DFT results

We ran r2SCAN on vacancy-assisted Mn migration in MoSi2 in I4/mmm, No. 139 (Mo-site substitutional–vacancy pair, vacancy also on the Mo site) (remark: this method missed its lab check; may not be converged with the cell's size; an upper bound; a lower path may be missing) and found that its activation energy for diffusion with a frozen-in vacancy concentration is 6.17 eV.
We ran optB86b-vdW on r2SCAN geometries on vacancy-assisted Bi migration in TaSi2 in P6_222, No. 180 (Si-site substitutional–vacancy pair, vacancy also on the Si site) (remark: the same calculation in r2SCAN missed its lab check) and found that its activation energy for diffusion with a frozen-in vacancy concentration is 0.48 eV.
When Au migration by the vacancy mechanism in Ti2CN in I41/amd (an ordered alloy, on Ti's site, paired with a vacancy of Ti) is calculated with RPBE on r2SCAN geometries (remark: the same calculation in r2SCAN missed its lab check), the activation energy for diffusion with a frozen-in vacancy concentration is 2.14 eV.
When Ga migration by the vacancy mechanism in TaN in P-62m (on Ta's site, paired with a vacancy of Ta) is calculated with RPBE on r2SCAN geometries (remark: the same calculation in r2SCAN missed its lab check; may not be converged with the cell's size), the activation energy for diffusion with a frozen-in vacancy concentration is 4.32 eV.
When vacancy-assisted Co migration in NbSi2 in P6_222, No. 180 (Si-site substitutional–vacancy pair, vacancy also on the Si site) is calculated with optB86b-vdW on r2SCAN geometries (remark: the same calculation in r2SCAN missed its lab check), the activation energy for diffusion with a frozen-in vacancy concentration is 0.50 eV.
We ran PBEsol on r2SCAN geometries on Rh migration by the vacancy mechanism in Ni2Al3 in P-3m1 (on Al's site, paired with a vacancy of Al) (remark: the same calculation in r2SCAN missed its lab check) and found that its activation energy for diffusion with a frozen-in vacancy concentration is 0.94 eV.